First-principles data

Task: estimate the ωB97X-D3(BJ) result for gaseous BBr3(NHMe2)⁺ (doublet, cation of: tribromo(dimethylamine)boron).
Answer: largest Br-B-N angle 115 degrees